Calculated properties

Si–O bond cleavage in Si(OH)3-OSi(OH)3 (a cluster model of SiO2) by HCl in aqueous solution, direct reaction with 1 molar preassociated etchant, no adduct formed, 3 added explicit waters, not the lowest path identified
functional: LC-ωPBE-D3(BJ)/SMD//B3LYP-D4
remark: this method missed its lab check
Gibbs free energy barrier at 25 °C (largest rise from the reactants or any preceding minimum): 85.1 kJ mol⁻¹

breaking of the Si-N bond by H2F3⁻(aq) in SiN_x modeled as the cluster Si(OH)3-NHSiH3, plus 3 explicit H2O, etchant conc. 1 M, proceeding associatively
functional: ωB97M-V/C-PCM//B3LYP-D4
remark: this method missed its lab check; ωB97M-V's Si-N barriers are far below those from measured etch rates
Gibbs free energy barrier at 25 °C (largest rise from the reactants or any preceding minimum): 59.5 kJ mol⁻¹
lg(k/s⁻¹) per bond from Eyring theory at 25 °C and c(etchant) = 1 mol/L: 2.4

the aqueous cleavage of the Si-N bond of Si(NH2)3-NHBH2 (a cluster model of SiBN) by H3PO4, 3 further explicit waters, etchant at 1 mol/L, associative path
functional: ωB97M-V/SMD//B3LYP-D4
remark: this method missed its lab check; probably overstates the barrier, as another protonated group would leave first; ωB97M-V's Si-N barriers are far below those from measured etch rates
Gibbs free energy barrier at 25 °C (largest rise from the reactants or any preceding minimum): 99.4 kJ mol⁻¹
lg(k/s⁻¹) per bond from Eyring theory at 25 °C and c(etchant) = 1 mol/L: -4.6
log10 of the bimolecular Eyring rate constant per bond (L mol⁻¹ s⁻¹, 25 °C, dilute limit): 7.7

the aqueous cleavage of the Ge-Si bond of Ge(SiH3)(OH)2-SiH3 (a cluster model of SiGe) by HF2⁻, 3 further explicit waters, etchant at 1 mol/L, associative path
functional: LC-ωPBE-D3(BJ)/SMD//B3LYP-D4
remark: this method missed its lab check; ωB97M-V's barriers for Ge and SiGe are far above those from measured etch rates
Gibbs free energy barrier at 25 °C (largest rise from the reactants or any preceding minimum): 149.5 kJ mol⁻¹
lg(k/s⁻¹) per bond from Eyring theory at 25 °C and c(etchant) = 1 mol/L: -13.4

the aqueous cleavage of the In-Sb bond of In(OH)2(H2O)-SbH2 (a cluster model of InSb) by HCl, 3 further explicit waters, etchant at 1 mol/L, its parts already together, a path on which the metal first binds the new group
functional: ωB97M-V/C-PCM//B3LYP-D4
remark: this method missed its lab check; the metal has fewer neighbors than in many solids, so may react far more easily than its film; the metal may hold too few waters; ωB97M-V's barriers on metals are below measured ones
Gibbs free energy barrier at 25 °C (largest rise from the reactants or any preceding minimum): 152.8 kJ mol⁻¹
log10 of the per-bond transition state theory rate in s⁻¹ at 25 °C with 1 M preformed etchant complex: -14.0

NbO(OH)2-NHNbO(OH)2 + H2O reaction (aq, Nb–N cleavage, cluster model of oxidized Nb nitride surface), model with 3 extra explicit waters, bond hydrolysis in pure water
functional: r2SCAN-D4/SMD//B3LYP-D4
remark: this method missed its lab check; the metal has fewer neighbors than in many solids, so may react far more easily than its film; the metal may hold too few waters; ωB97M-V's barriers on metals are below measured ones; forms with a further bridge, which can be much lower, were left out
Gibbs free energy barrier at 25 °C (largest rise from the reactants or any preceding minimum): 25.0 kJ mol⁻¹
common logarithm of the transition-state theory (TST) rate per bond per second in pure water at 25 °C: 8.4

cleavage of the Nb–O bond by aqueous F⁻ in the NbO(OH)2-ONbO(OH)2 cluster model of Nb2O5, 3 additional explicit water molecules, 1 M etchant, alternative to the lowest pathway found, incoming group binds to the metal first
functional: PBE0-D3(BJ)/SMD//B3LYP-D4
remark: this method missed its lab check; the metal has fewer neighbors than in many solids, so may react far more easily than its film; the metal may hold too few waters; ωB97M-V's barriers on metals are below measured ones; forms with a further bridge, which can be much lower, were left out
Gibbs free energy barrier at 25 °C (largest rise from the reactants or any preceding minimum): 47.0 kJ mol⁻¹

Si–N bond cleavage in Si(OSiH3)3-NHSiH3 (silicon oxynitride cluster model) via acid hydrolysis with H3O⁺ in water, extra explicit waters: 3, etchant: 1 M, mechanism: associative, path: alternative to the lowest found
functional: PBE0-D3(BJ)/SMD//B3LYP-D4
remark: this method missed its lab check; ωB97M-V's Si-N barriers are far below those from measured etch rates
Gibbs free energy barrier at 25 °C (largest rise from the reactants or any preceding minimum): 59.5 kJ mol⁻¹

aqueous reaction of water with the AlN model cluster Al(OH)2(H2O)-NHAl(OH)2(H2O) that breaks the Al–N bond, model with 3 extra explicit waters, bond hydrolysis in pure water
functional: PBE0-D3(BJ)/SMD//B3LYP-D4
remark: this method missed its lab check; the metal has fewer neighbors than in many solids, so may react far more easily than its film; the metal may hold too few waters; ωB97M-V's barriers on metals are below measured ones; forms with a further bridge, which can be much lower, were left out
Gibbs free energy barrier at 25 °C (largest rise from the reactants or any preceding minimum): 57.3 kJ mol⁻¹
common logarithm of the transition-state theory (TST) rate per bond per second in pure water at 25 °C: 2.8

aqueous-phase hydrolysis of the Ga-P linkage by H3O⁺ in the Ga(OH)2(H2O)-PH2 cluster representing GaP, 1 further explicit water, etchant at 1 mol/L, hydrolysis
functional: ωB97M-V/SMD//B3LYP-D4
remark: this method missed its lab check; the metal has fewer neighbors than in many solids, so may react far more easily than its film; the metal may hold too few waters; with so few waters the separated reactants lie too high, so the etchant seems too reactive; ωB97M-V's barriers on metals are below measured ones
Gibbs free energy barrier at 25 °C (largest rise from the reactants or any preceding minimum): 66.4 kJ mol⁻¹
lg(k/s⁻¹) per bond from Eyring theory at 25 °C and c(etchant) = 1 mol/L: 1.2

aqueous cleavage of the Si-O bond of Si(OSiH3)2(CH3)-OSiH3 (a cluster model of a low-k organosilicate) by HF with acetic acid, associative route in 1 M pre-associated etchant with 3 extra explicit solvent waters
functional: PBE0-D3(BJ)/SMD//B3LYP-D4
remark: this method missed its lab check
Gibbs free energy barrier at 25 °C (largest rise from the reactants or any preceding minimum): 76.7 kJ mol⁻¹
log10 of the per-bond transition state theory rate in s⁻¹ at 25 °C with 1 M preformed etchant complex: -0.6

aqueous cleavage of the Ge-O bond of GeH2(GeH3)-OH (a cluster model of germanium) by HF2⁻, extra explicit waters: 3, etchant: 1 M, mechanism: associative, path: alternative to the lowest found
functional: ωB97M-V/SMD//B3LYP-D4
remark: this method missed its lab check; rough, as a constrained structure stands in for a saddle
Gibbs free energy barrier at 25 °C (largest rise from the reactants or any preceding minimum): 59.5 kJ mol⁻¹

aqueous cleavage of the Si-Sb bond of SiH2(OH)-SbH2 (a cluster model of antimony-doped silicon) by water, neat H₂O, direct path not via an adduct, 3 added explicit H₂O
functional: DLPNO-CCSD(T)/CBS//B3LYP-D4 plus ωB97M-V/SMD solvation
remark: this method missed its lab check
Gibbs free energy barrier at 25 °C (largest rise from the reactants or any preceding minimum): 69.7 kJ mol⁻¹
common logarithm of the transition-state theory (TST) rate per bond per second in pure water at 25 °C: 0.6

aqueous Si-O scission with OH⁻ as the etching species (Si(OH)3-OSiH3 cluster for SiO2), plus 2 explicit H2O, etchant conc. 1 M, proceeding associatively
functional: DLPNO-CCSD(T)/CBS//B3LYP-D4 plus ωB97M-V/SMD solvation
remark: this method missed its lab check
Gibbs free energy barrier at 25 °C (largest rise from the reactants or any preceding minimum): 52.9 kJ mol⁻¹
lg(k/s⁻¹) per bond from Eyring theory at 25 °C and c(etchant) = 1 mol/L: 3.5

aqueous cleavage of the Hf-O bond of Hf(OH)3-OTi(OH)3 (a cluster model of doped or mixed HfO2) by HCl, 3 more waters included explicitly, 1 mol dm⁻³ etchant with its components already associated, metal first takes up the new ligand
functional: ωB97M-V/C-PCM//B3LYP-D4
remark: this method missed its lab check; the metal has fewer neighbors than in many solids, so may react far more easily than its film; the metal may hold too few waters; ωB97M-V's barriers on metals are below measured ones; forms with a further bridge, which can be much lower, were left out
Gibbs free energy barrier at 25 °C (largest rise from the reactants or any preceding minimum): 94.9 kJ mol⁻¹
log10 of the per-bond transition state theory rate in s⁻¹ at 25 °C with 1 M preformed etchant complex: -3.8

the aqueous cleavage of the Zn-O bond of Zn(OH)(H2O)2-OSn(OH)3 (a cluster model of an oxide of In, Ga, Zn or Sn, such as IGZO or ITO) by acid hydrolysis with H3O⁺, 3 further explicit waters, etchant at 1 mol/L, hydrolysis
functional: ωB97M-V/SMD//B3LYP-D4
remark: this method missed its lab check; a structure keeps a stray imaginary mode; the metal has fewer neighbors than in many solids, so may react far more easily than its film; the metal may hold too few waters; ωB97M-V's barriers on metals are below measured ones; forms with a further bridge, which can be much lower, were left out
Gibbs free energy barrier at 25 °C (largest rise from the reactants or any preceding minimum): 35.3 kJ mol⁻¹
lg(k/s⁻¹) per bond from Eyring theory at 25 °C and c(etchant) = 1 mol/L: 6.6